Simulation summary

amorphous Hf66Y34 oxynitride with 30% N
functional: r2SCAN with HSE06's shift
remark: a learned potential made the glass
calculated optical band gap (Tauc): 3.715 eV
RI at 633 nm: 2.271